Calculated properties

Calculations on ordered Hf0.5Ti0.5Br4 [P2, #3] with PBE+D3(BJ) yield a d_avg (Br site to first-shell neighbours) of 2.584 Å. Calculations on CsRbGe2Br6 [Pm] with PBEsol yield a d_avg (Br site to first-shell neighbours) of 2.889 Å.